Formula & Case & Method & Remark & Isotropic hyperfine constant a(²⁹Si) [MHz] & Axial component b of the ²⁹Si hyperfine tensor (A∥ = a + 2b) [MHz] \\
\hline
diamond cubic elemental silicon & C_Si–Coᵢ complex, charge 0, spin 1/2, about C2v symmetry, nucleus: Si with 4 Si at 2.36 to 2.44 Å, 4.7 Å from the atom with the most spin, mean of 2 alike & PBEsol on HSE06 geometries & the isotropic part lacks core polarization & 4.66 & -0.03 \\